DFT results

formula; space group; system; theory; remark; result
low-density amorphous InGaZnO4 (5.53 g/cm³); -; "Zn atom (neighbours O at 1.80, 1.88 and 2.20 Å; nearest metal Zn at 2.90 Å; 2.41 Å from the defect) at an O vacancy (charge +2; the missing O was bonded to 2 Ga and 3 Zn; nearest metals Zn at 2.1 Å, Ga at 2.2 Å, Zn at 2.4 Å, Zn at 2.4 Å and Ga at 2.8 Å)"; LAK ΔSCF on r2SCAN geometries; "not checked against measurements; a learned potential made the glass; includes a lasting rearrangement of the glass; without the cell's charged background, about 0.2 eV higher per unit of positive charge"; Zn 2p chemical shift in binding energy, referenced to the average of all Zn sites in the defect-free film 0.95 eV
amorphous Ga-Zn oxide (Ga:Zn = 1:1); -; "Zn atom (neighbours O at 1.91, 1.94 and 2.03 Å; H at 1.64 Å; nearest metal Zn at 2.99 Å; 1.64 Å from the defect) at an O vacancy holding one H (charge -1; as H on metal; the missing O was bonded to 2 Ga and 2 Zn; nearest metals Ga at 1.3 Å, Zn at 1.8 Å, Zn at 2.1 Å, Zn at 3.2 Å and Zn at 3.4 Å)"; r2SCAN ΔSCF; "not checked against measurements; a learned potential made the glass; metals trap two of the electrons, and in HSE06 such forms are almost never as stable as charge +1; without the cell's charged background, about 0.2 eV higher per unit of positive charge"; Zn 2p chemical shift in binding energy, referenced to the average of all Zn sites in the defect-free film -0.48 eV
amorphous In-Ga-Zn oxide (In:Ga:Zn = 1:3:6); -; "Zn atom (neighbours O at 1.92, 1.95 and 2.02 Å; H at 1.65 Å; nearest metal Zn at 2.99 Å; 1.65 Å from the defect) at an O vacancy holding one H (charge -1; as H on metal; the missing O was bonded to 1 In, 2 Ga and 1 Zn; nearest metals Ga at 1.7 Å, Ga at 1.7 Å, Zn at 1.9 Å, In at 2.6 Å and Ga at 3.2 Å)"; LAK ΔSCF on r2SCAN geometries; "not checked against measurements; a learned potential made the glass; metals trap two of the electrons, and in HSE06 such forms are almost never as stable as charge +1; without the cell's charged background, about 0.2 eV higher per unit of positive charge"; Zn 2p chemical shift in binding energy, referenced to the average of all Zn sites in the defect-free film -0.05 eV
amorphous In-Ga-Zn-O (In:Ga:Zn = 1:1:4); -; "Zn atom (with a share of the trapped electrons; neighbours O at 2.00, 2.01 and 2.03 Å; nearest metal Zn at 2.58 Å; 3.85 Å from the defect) at interstitial H (charge -1; as a hydroxyl; nearest metals Zn at 2.5 Å, In at 2.5 Å, Zn at 2.6 Å, Zn at 2.6 Å and In at 2.7 Å)"; LAK ΔSCF on r2SCAN geometries; "not checked against measurements; a learned potential made the glass; it may ionize in a larger cell; metals trap two of the electrons, and in HSE06 such forms are almost never as stable as charge +1; includes a lasting rearrangement of the glass; without the cell's charged background, about 0.2 eV higher per unit of positive charge"; Zn 2p chemical shift in binding energy, referenced to the average of all Zn sites in the defect-free film -0.22 eV
gallium zinc oxide (amorphous, 1 Ga per 5 Zn); -; "Zn atom (with a share of the trapped electrons; neighbours O at 1.96 and 2.01 Å; nearest metal Zn at 2.53 Å; 1.6 Å from the defect) at an O vacancy (charge 0; the missing O was bonded to 4 Zn; nearest metals Zn at 1.5 Å, Zn at 1.6 Å, Zn at 2.3 Å, Zn at 2.4 Å and Zn at 3.6 Å)"; r2SCAN ΔSCF; "not checked against measurements; a learned potential made the glass"; Zn 2p chemical shift in binding energy, referenced to the average of all Zn sites in the defect-free film 0.64 eV
amorphous In-Ga-Zn-O (In:Ga:Zn = 2:1:2); -; "Zn atom (neighbours O at 1.93, 1.97, 2.04 and 2.04 Å; nearest metal Zn at 2.97 Å; 3.81 Å from the defect) at an O vacancy (charge +2; the missing O was bonded to 2 Ga and 1 Zn; nearest metals Zn at 2.1 Å, Ga at 2.3 Å, Ga at 2.8 Å, Zn at 3.1 Å and In at 3.1 Å)"; LAK ΔSCF on r2SCAN geometries; "not checked against measurements; a learned potential made the glass; without the cell's charged background, about 0.2 eV higher per unit of positive charge"; Zn 2p chemical shift in binding energy, referenced to the average of all Zn sites in the defect-free film -0.19 eV
amorphous In-Ga-Zn-O (In:Ga:Zn = 4:2:3); -; "Zn atom (neighbours O at 1.80, 1.87 and 1.97 Å; nearest metal In at 2.99 Å), undefected host, quenched structure no. 1"; LAK ΔSCF on r2SCAN geometries; "not checked against measurements; a learned potential made the glass"; Zn 2p chemical shift in binding energy, referenced to the average of all Zn sites in the defect-free film 0.82 eV
indium zinc oxide (amorphous, 5 In per 1 Zn); -; "Zn atom (neighbours O at 1.87, 1.95, 2.01 and 2.08 Å; nearest metal In at 2.97 Å), undefected host, quenched structure no. 2"; LAK ΔSCF on r2SCAN geometries; "not checked against measurements; a learned potential made the glass"; Zn 2p chemical shift in binding energy, referenced to the average of all Zn sites in the defect-free film -0.31 eV
indium zinc oxide (amorphous, 1 In per 3 Zn); -; "Zn atom (neighbours O at 1.89, 1.99, 2.00 and 2.02 Å; nearest metal Zn at 2.61 Å; 3.93 Å from the defect) at interstitial H (charge +1; as a hydroxyl; nearest metals Zn at 2.5 Å, In at 2.6 Å, Zn at 2.6 Å, Zn at 2.6 Å and Zn at 2.6 Å)"; HSE06 ΔSCF on r2SCAN geometries; "not checked against measurements; a learned potential made the glass; without the cell's charged background, about 0.2 eV higher per unit of positive charge"; Zn 2p chemical shift in binding energy, referenced to the average of all Zn sites in the defect-free film 0.16 eV
amorphous In-Ga-Zn-O (In:Ga:Zn = 1:3:2); -; "Zn atom (neighbours O at 2.01, 2.02, 2.07, 2.13 and 2.25 Å; nearest metal Zn at 2.68 Å), undefected host, quenched structure no. 4"; HSE06 ΔSCF on r2SCAN geometries; "not checked against measurements; a learned potential made the glass"; Zn 2p chemical shift in binding energy, referenced to the average of all Zn sites in the defect-free film -0.20 eV
silicon-I; -; F_i–Zn_Si complex, charge -1, atom: Zn with 1 F at 2.06 Å and 3 Si at 2.31 to 2.33 Å, part of the defect; HSE06 ΔSCF on r2SCAN geometries; "such values missed their lab check, which had only other elements; one k-point can split like atoms by about 0.3 eV"; Zn 2p core-level binding energy shift relative to substitutional Zn on the Si site in charge state -2 0.59 eV
amorphous In-Ga-Zn-O (In:Ga:Zn = 1:2:1); -; "Zn atom (neighbours O at 1.93, 1.94, 1.95 and 2.03 Å; nearest metal Ga at 3.10 Å), undefected host, quenched structure no. 3"; HSE06 ΔSCF on r2SCAN geometries; "not checked against measurements; a learned potential made the glass"; Zn 2p chemical shift in binding energy, referenced to the average of all Zn sites in the defect-free film -0.43 eV
amorphous In-Ga-Zn oxide (In:Ga:Zn = 1:1:2); -; nearest metal to an H on metal at an O vacancy holding two H (charge 0); LAK ΔSCF on r2SCAN geometries; "not checked against measurements; a learned potential made the glass; some sites include a lasting rearrangement of the glass"; "highest Zn 2p core-level shift among 4 Zn sites, relative to the mean Zn 2p binding energy of the defect-free film 0.44 eV; 1σ scatter in ΔE_B(Zn 2p) over 4 sites where the atom is Zn 0.52 eV"
wurtzite zinc(II) oxide; P63mc; H_i–Cu_Zn complex, charge 0, atom: Zn with 4 O at 1.96 to 1.99 Å and 1 Cu at 2.67 Å, 2.7 Å from the defect; HSE06 ΔSCF on r2SCAN geometries; such values missed their lab check, which had only other elements; E_B(Zn 2p) − E_B(Zn 2p, perfect crystal) -0.04 eV
amorphous In-Ga-Zn-O (In:Ga:Zn = 2:1:1); -; "Zn atom (neighbours O at 1.96, 2.00, 2.07 and 2.16 Å; H at 1.72 Å; nearest metal Zn at 2.81 Å; 1.72 Å from the defect) at interstitial H (charge -1; as H on metal; nearest metals Zn at 1.7 Å, Zn at 1.8 Å, In at 2.1 Å, In at 3.1 Å and In at 3.3 Å)"; LAK ΔSCF on r2SCAN geometries; "not checked against measurements; a learned potential made the glass; usually not the lowest form at this charge; without the cell's charged background, about 0.2 eV higher per unit of positive charge"; Zn 2p chemical shift in binding energy, referenced to the average of all Zn sites in the defect-free film -0.09 eV